Simulation summary

DFT-r2SCAN gives Ca6CuGa5 in Cmmm a N(E$_F$) of 0.56 per eV per atom.
DFT-r2SCAN gives SrRhGe in P2$_1$3, #198 a N(E$_F$) of 0.80 per eV per atom.
DFT-r2SCAN gives La$_2$Zn$_5$Si$_3$ in P$\bar{4}$m2, #115 a N(E$_F$) of 0.31 per eV per atom.
r2SCAN+rVV10 predicts that Ca$_2$La$_4$Bi$_3$N$_2$ in I4/mmm, #139 has a N(E$_F$) of 0.29 per eV per atom.
DFT-r2SCAN gives Sc$_8$N$_5$ in R$\bar{3}$m, #166 a N(E$_F$) of 0.48 per eV per atom.
DFT-r2SCAN gives Rh$_3$Si$_7$ in Im$\bar{3}$m, #229 a N(E$_F$) of 0.019 per eV per atom.
r2SCAN+rVV10 gives Y$_3$Te$_2$Se in C2/m, #12 a N(E$_F$) of 0.38 per eV per atom.
DFT-r2SCAN predicts that Sc$_6$FeAs$_2$ in P$\bar{6}$2m, #189 has a N(E$_F$) of 0.77 per eV per atom.